Calculated properties

trirutile-type nickel tantalate, on the r2SCAN+U structure
functional: HSE06 hybrid DFT
calculated E_gap: 4.39 eV